[r²SCAN+rVV10] tetragonal La₄PbSb₂ in No. 122: mean energy of a set of vacancies = 1.62 eV
[r²SCAN] hexagonal Ni₃Zn in No. 194: mean energy of a set of vacancies = 1.45 eV
[r²SCAN+rVV10] La4Pb3 in I-43d: mean energy of a set of vacancies = 2.43 eV
[r²SCAN] tetragonal LiSrCa₂ in No. 99: mean energy of a set of vacancies = 0.88 eV